DFT results

| Compound | Symmetry | Case | Theory | Result |
|---|---|---|---|---|
| Ag1 Al2 Cu1 | Imm2 | - | PBE+D4 | density of electronic states g(E) within roughly 0.2 eV on either side of the Fermi level 0.256 states/eV per atom; average vF 9.073 10⁵ m/s |
| indium | - | (0001)-oriented film, about 8 Å thick, with Al for the outermost In | DFT (PBE) | density of electronic states g(E) within roughly 0.2 eV on either side of the Fermi level 0.485 states/eV per atom |